compound & symmetry & method & Cr orbital magnetic moment (spin quantization axis along c) [μ_B] \\
\hline
CrAlB4 & Immm & r²SCAN with spin–orbit coupling & -0.014 \\